Crystal & Functional & Remark & Result \\
\hline
reaction Al(CH$_{3}$)$_{3}$* + TiCl$_{4}$* → Al(CH$_{3}$)$_{3}$Cl* + TiCl$_{3}$* on the Al-terminated Al$_{3}$Ti(110) surface & rev-vdW-DF2 & further bonds break past the saddle & Ti–Cl distance in the transition state, breaking bond 3.42 Å; Al-Cl bond length in the transition state (forming bond) 3.46 Å; transition-state imaginary-mode wavenumber with immobile slab atoms, sign dropped 63 cm^-1; Bader charge on the adsorbate in the transition state (net) -2.13 e; E$_{ZPE}$(TS) − E$_{ZPE}$(IS) -0.02 eV \\
reaction TiCp(NH)Cl3* → TiCp(NH)Cl2* + Cl* on N/Ti-terminated TiN(100) & rev-vdW-DF2 & - & Ti–Cl distance in the transition state, breaking bond 4.27 Å; transition-state imaginary-mode wavenumber with immobile slab atoms, sign dropped 48 cm^-1; Bader charge on the adsorbate in the transition state (net) -1.41 e; E$_{ZPE}$(TS) − E$_{ZPE}$(IS) -0.02 eV \\
reaction Ti(N(CH3)2)2Cl2* + Al* → Ti(N(CH3)2)2Cl* + AlCl* on Al-terminated γ-TiAl(110) & rev-vdW-DF2 & - & Ti–Cl distance in the transition state, breaking bond 3.01 Å; Cl-Al bond length in the transition state (forming bond) 2.48 Å; transition-state imaginary-mode wavenumber with immobile slab atoms, sign dropped 119 cm^-1; Bader charge on the adsorbate in the transition state (net) -1.76 e; E$_{ZPE}$(TS) − E$_{ZPE}$(IS) -0.02 eV \\